{"compound": "Mg2GeO4", "space_group": "Fd-3m", "system": "+2% biaxial strain in the (001) plane, other dimensions held", "method": "DD-r²SCANH", "computed bandgap [eV]": 6.70, "measured": "Mg2GeO4 (spinel, Fd-3m): optical gap = 5.1 eV (film, spectroscopic ellipsometry)"}
{"compound": "ScZrGa", "space_group": "#107", "system": "cell parameters taken from ScZrAl", "method": "HSE06 hybrid DFT", "computed bandgap [eV]": 0.00}
{"compound": "In4Al3P6Sb", "space_group": "#8", "system": "+4.5% shear, axes [001] and [010]", "method": "DD-RSH-CAM", "computed bandgap [eV]": 1.71}
{"compound": "polar orthorhombic ZrO2", "system": "+3.6% shear, axes [001] and [010]", "method": "HSE06 hybrid DFT", "computed bandgap [eV]": 5.45, "measured": "unstrained ZrO2 (phase not stated): band gap = 5.8 eV"}